Relaxed structures from a DFT study of the step O-HfCl3* + H2O → O-HfCl2(OH)* + HCl (earlier: HfCl4 binds at O-H and loses Cl as HCl) on hydroxylated monoclinic ZrO2(-111), with 4.5 bridging OH per nm²

They can include metastable forms, forms that only their symmetry keeps from distorting, and reference structures, such as a clean host or a free molecule. Many lattices were held, and may come from another functional. Learned potentials proposed many of the starting structures, and made any amorphous part.

A slab (2 Cl, 12 H, 1 Hf, 79 O and 36 Zr atoms), relaxed in r2SCAN+rVV10 with the first 45 atoms held:
130
Lattice="11.9703 0 0 -4.9808 11.1149 0 0 0 23" pbc="T T F"
H 0.136 2.003 4.751
H 6.455 5.707 4.751
H 0.808 9.414 4.75
H 7.439 2.71 4.881
H 1.79 6.416 4.881
H -3.862 10.115 4.885
O -0.314 2.757 5.149
O 6.005 6.461 5.15
O 0.357 10.167 5.15
O 7.946 3.331 5.415
O 2.297 7.037 5.414
O -3.355 10.739 5.415
O 10.665 0.424 6.066
O 5.014 4.129 6.065
O -0.636 7.834 6.066
O 8.146 0.699 6.313
O 2.496 4.404 6.311
O -3.154 8.109 6.312
O 4.15 0.677 6.38
Zr 9.684 2.355 6.398
O -1.501 4.382 6.381
Zr 4.033 6.059 6.398
O 4.819 8.087 6.38
Zr -1.617 9.764 6.398
Zr 3.741 2.632 6.796
Zr 0.575 3.813 6.85
Zr -1.91 6.337 6.796
Zr 4.411 10.042 6.796
Zr 6.226 0.108 6.851
O 1.75 2.014 6.925
O 8.07 5.719 6.928
Zr 6.894 7.518 6.851
O 2.42 9.424 6.928
Zr 0.501 0.4 7.155
Zr 6.821 4.106 7.155
Zr 1.17 7.811 7.155
O 5.89 2.14 7.493
O 0.24 5.845 7.493
O 6.559 9.55 7.493
O -0.659 2.231 7.776
O 5.661 5.936 7.777
O 0.01 9.641 7.777
O 8.57 3.07 7.991
O 2.919 6.775 7.991
O -2.731 10.48 7.99
O 3.791 3.011 8.747
O 4.474 10.458 8.722
O -1.85 6.71 8.751
O 6.666 0.188 9.057
O 1.043 3.909 9.073
O 7.353 7.583 9.062
O 0.239 0.311 9.29
O 6.569 4.033 9.292
O 0.91 7.725 9.298
Zr 5.546 2.042 9.608
Zr -0.089 5.735 9.611
Zr 6.219 9.433 9.596
O 4.909 7.872 9.746
O 4.245 0.457 9.812
O -1.41 4.176 9.758
Zr -0.259 2.333 9.883
Zr 6.04 6.043 9.925
Zr 0.385 9.75 9.923
Zr 8.616 3.558 10.02
Zr 2.966 7.262 10.001
Zr -2.692 10.949 10.013
O 9.768 1.741 10.217
O 4.086 5.443 10.167
O -1.561 9.124 10.172
Zr 8.421 0.176 10.299
Zr -2.876 7.552 10.345
Zr 2.788 3.862 10.373
O 1.802 1.86 10.627
O 2.448 9.303 10.621
O 8.105 5.568 10.668
O 7.303 1.999 10.81
O -4.013 9.367 10.823
O 1.654 5.716 10.885
O 4.575 2.921 11.222
O -1.08 6.614 11.241
O 5.14 10.258 11.165
O -0.124 2.981 11.858
O 6.119 6.562 11.939
O 0.453 10.167 11.985
O 3.309 7.401 12.144
O -2.351 10.993 12.149
O 8.98 3.67 12.219
O 8.127 0.089 12.427
O 2.44 3.76 12.464
O -3.184 7.466 12.465
O 0.168 0.205 12.694
Zr 1.525 1.739 12.777
Zr 7.824 5.493 12.821
Zr 2.225 9.202 12.755
Zr 7.822 2.071 13.105
O 6.615 3.849 13.113
Zr 2.142 5.818 13.089
Zr -3.649 9.484 13.058
Zr 5.231 10.74 13.095
Zr 4.577 3.293 13.206
Zr -1.074 6.997 13.193
O 0.943 7.652 13.21
Zr -1.181 3.615 13.388
O 4.191 5.262 13.438
Zr 4.972 7.302 13.528
O 6.417 8.936 13.499
Zr -0.762 10.909 13.505
O 5.79 1.368 13.582
O 9.906 1.661 13.575
O 0.201 5.246 13.564
O 3.31 1.726 13.731
O -1.559 8.962 13.765
O -2.315 5.433 13.89
O 3.978 9.213 13.861
O 0.41 2.582 14.446
O 6.662 6.316 14.507
O 1.277 10.182 14.607
O -3.367 10.721 14.716
O 3.13 6.838 14.795
H 0.226 1.878 15.08
O 7.809 1.975 15.097
H 6.444 5.621 15.144
H 2.734 7.581 15.261
H 1.089 9.521 15.288
H -2.827 10.394 15.446
O 4.241 0.199 15.648
Hf 6.229 1.044 15.655
H 3.551 0.857 15.807
Cl 5.029 3.212 16.024
Cl 1.96 11.073 17.654

A slab (2 Cl, 12 H, 1 Hf, 79 O and 36 Zr atoms), relaxed in rev-vdW-DF2 with the first 45 atoms held:
130
Lattice="11.9703 0 0 -4.9808 11.1149 0 0 0 23" pbc="T T F"
H 0.136 2.003 4.751
H 6.455 5.707 4.751
H 0.808 9.414 4.75
H 7.439 2.71 4.881
H 1.79 6.416 4.881
H -3.862 10.115 4.885
O -0.314 2.757 5.149
O 6.005 6.461 5.15
O 0.357 10.167 5.15
O 7.946 3.331 5.415
O 2.297 7.037 5.414
O -3.355 10.739 5.415
O 10.665 0.424 6.066
O 5.014 4.129 6.065
O -0.636 7.834 6.066
O 8.146 0.699 6.313
O 2.496 4.404 6.311
O -3.154 8.109 6.312
O 4.15 0.677 6.38
Zr 9.684 2.355 6.398
O -1.501 4.382 6.381
Zr 4.033 6.059 6.398
O 4.819 8.087 6.38
Zr -1.617 9.764 6.398
Zr 3.741 2.632 6.796
Zr 0.575 3.813 6.85
Zr -1.91 6.337 6.796
Zr 4.411 10.042 6.796
Zr 6.226 0.108 6.851
O 1.75 2.014 6.925
O 8.07 5.719 6.928
Zr 6.894 7.518 6.851
O 2.42 9.424 6.928
Zr 0.501 0.4 7.155
Zr 6.821 4.106 7.155
Zr 1.17 7.811 7.155
O 5.89 2.14 7.493
O 0.24 5.845 7.493
O 6.559 9.55 7.493
O -0.659 2.231 7.776
O 5.661 5.936 7.777
O 0.01 9.641 7.777
O 8.57 3.07 7.991
O 2.919 6.775 7.991
O -2.731 10.48 7.99
O 4.47 10.454 8.731
O 3.788 3.01 8.754
O -1.852 6.709 8.759
O 6.669 0.188 9.063
O 1.046 3.911 9.079
O 7.356 7.584 9.068
O 0.237 0.309 9.3
O 6.566 4.031 9.302
O 0.908 7.723 9.308
Zr 5.546 2.041 9.614
Zr -0.09 5.735 9.618
Zr 6.219 9.433 9.602
O 4.242 0.456 9.821
O -1.413 4.174 9.77
O 4.906 7.87 9.758
Zr -0.257 2.335 9.894
Zr 6.044 6.043 9.938
Zr 0.388 9.751 9.936
Zr 8.61 3.551 10.031
Zr 2.962 7.255 10.011
Zr -2.697 10.942 10.025
O 9.768 1.737 10.226
O 4.087 5.439 10.177
O -1.561 9.12 10.181
Zr 8.419 0.171 10.32
Zr 2.786 3.858 10.392
Zr -2.878 7.549 10.364
O 1.801 1.858 10.642
O 2.448 9.299 10.636
O 8.107 5.565 10.683
O 7.298 1.993 10.832
O -4.017 9.364 10.844
O 1.65 5.712 10.907
O 4.573 2.913 11.24
O 5.141 10.254 11.184
O -1.078 6.612 11.26
O -0.132 2.975 11.879
O 6.114 6.555 11.959
O 0.448 10.163 12.005
O 8.981 3.666 12.24
O 3.309 7.4 12.165
O -2.347 10.992 12.173
O 8.122 0.082 12.455
O 2.436 3.753 12.489
O -3.185 7.462 12.491
O 0.167 0.199 12.724
Zr 1.523 1.736 12.797
Zr 7.822 5.488 12.845
Zr 2.221 9.197 12.779
Zr 7.819 2.068 13.138
O 6.609 3.844 13.139
Zr 2.141 5.815 13.117
Zr -3.648 9.483 13.092
Zr 5.227 10.728 13.122
Zr 4.572 3.282 13.23
Zr -1.079 6.989 13.219
O 0.94 7.648 13.246
Zr -1.184 3.606 13.424
O 4.19 5.256 13.462
O 6.411 8.925 13.522
Zr -0.759 10.906 13.544
O 5.789 1.362 13.613
O 9.904 1.651 13.612
O 0.199 5.238 13.594
Zr 4.969 7.295 13.561
O 3.303 1.719 13.776
O -1.563 8.959 13.804
O -2.32 5.426 13.929
O 3.968 9.207 13.905
O 0.412 2.574 14.483
O 6.663 6.31 14.543
O 1.269 10.178 14.644
O 3.13 6.82 14.837
O -3.396 10.697 14.773
H 0.236 1.857 15.122
O 7.808 1.994 15.137
H 6.449 5.613 15.195
H 2.73 7.57 15.311
H 1.08 9.505 15.328
H -2.838 10.371 15.503
O 4.232 0.198 15.699
Hf 6.23 1.048 15.708
H 3.539 0.868 15.86
Cl 5.024 3.219 16.063
Cl 1.985 11.073 17.702

A slab (2 Cl, 12 H, 1 Hf, 79 O and 36 Zr atoms), relaxed in PBEsol with the first 45 atoms held:
130
Lattice="11.9703 0 0 -4.9808 11.1149 0 0 0 23" pbc="T T F"
H 0.136 2.003 4.751
H 6.455 5.707 4.751
H 0.808 9.414 4.75
H 7.439 2.71 4.881
H 1.79 6.416 4.881
H -3.862 10.115 4.885
O -0.314 2.757 5.149
O 6.005 6.461 5.15
O 0.357 10.167 5.15
O 7.946 3.331 5.415
O 2.297 7.037 5.414
O -3.355 10.739 5.415
O 10.665 0.424 6.066
O 5.014 4.129 6.065
O -0.636 7.834 6.066
O 8.146 0.699 6.313
O 2.496 4.404 6.311
O -3.154 8.109 6.312
O 4.15 0.677 6.38
Zr 9.684 2.355 6.398
O -1.501 4.382 6.381
Zr 4.033 6.059 6.398
O 4.819 8.087 6.38
Zr -1.617 9.764 6.398
Zr 3.741 2.632 6.796
Zr 0.575 3.813 6.85
Zr -1.91 6.337 6.796
Zr 4.411 10.042 6.796
Zr 6.226 0.108 6.851
O 1.75 2.014 6.925
O 8.07 5.719 6.928
Zr 6.894 7.518 6.851
O 2.42 9.424 6.928
Zr 0.501 0.4 7.155
Zr 6.821 4.106 7.155
Zr 1.17 7.811 7.155
O 5.89 2.14 7.493
O 0.24 5.845 7.493
O 6.559 9.55 7.493
O -0.659 2.231 7.776
O 5.661 5.936 7.777
O 0.01 9.641 7.777
O 8.57 3.07 7.991
O 2.919 6.775 7.991
O -2.731 10.48 7.99
O 3.787 3 8.741
O -1.854 6.7 8.745
O 4.469 10.443 8.718
O 6.662 0.185 9.049
O 1.038 3.908 9.062
O 7.349 7.583 9.054
O 0.239 0.31 9.281
O 6.57 4.03 9.283
O 0.912 7.723 9.288
Zr 5.545 2.034 9.593
Zr -0.091 5.728 9.595
Zr 6.218 9.426 9.582
O 4.91 7.869 9.75
O 4.246 0.454 9.812
O -1.411 4.173 9.761
Zr -0.259 2.333 9.869
Zr 6.042 6.041 9.914
Zr 0.386 9.749 9.913
Zr 8.611 3.551 10.011
Zr 2.963 7.255 9.989
Zr -2.696 10.945 10.003
O 4.084 5.44 10.147
O 9.764 1.74 10.193
O -1.565 9.124 10.152
Zr 8.418 0.177 10.294
Zr -2.879 7.558 10.339
Zr 2.786 3.864 10.365
O 1.796 1.859 10.614
O 2.447 9.3 10.609
O 8.103 5.566 10.656
O 7.303 1.994 10.794
O -4.014 9.369 10.81
O 1.655 5.712 10.869
O 5.146 10.273 11.145
O 4.574 2.927 11.199
O -1.078 6.628 11.215
O -0.13 2.968 11.841
O 6.112 6.549 11.92
O 0.448 10.15 11.969
O 3.302 7.394 12.123
O -2.363 10.993 12.131
O 8.972 3.664 12.205
O 8.123 0.081 12.41
O 2.438 3.756 12.445
O -3.187 7.464 12.447
O 0.165 0.199 12.709
Zr 2.219 9.191 12.733
Zr 1.52 1.734 12.752
Zr 7.822 5.486 12.798
Zr -3.652 9.486 13.048
Zr 7.818 2.068 13.088
O 6.611 3.843 13.1
Zr 2.143 5.817 13.066
Zr 5.223 10.73 13.071
Zr 4.573 3.285 13.178
Zr -1.076 6.991 13.161
O 0.945 7.644 13.208
Zr -1.185 3.61 13.364
O 4.186 5.254 13.416
O 5.784 1.36 13.546
O 0.197 5.241 13.524
Zr 4.967 7.294 13.501
O 6.408 8.93 13.472
Zr -0.77 10.902 13.478
O 9.898 1.656 13.553
O 3.306 1.722 13.705
O -1.562 8.96 13.733
O 3.971 9.203 13.833
O -2.311 5.432 13.852
O 0.399 2.579 14.416
O 6.651 6.304 14.474
O 1.261 10.181 14.577
O -3.358 10.698 14.705
O 3.143 6.83 14.762
H 0.203 1.853 15.038
O 7.799 1.974 15.073
H 6.406 5.583 15.089
H 2.746 7.601 15.205
H 1.068 9.52 15.271
H -2.757 10.389 15.409
O 4.218 0.202 15.611
Hf 6.215 1.037 15.619
H 3.544 0.903 15.725
Cl 5.017 3.196 15.982
Cl 1.924 11.062 17.617
